Calculated properties

Formula, Symmetry, Functional, Mean atomic volume [Å³ per atom]
K2CuBiCl6, "Fm-3m, no. 225", PBEsol, 28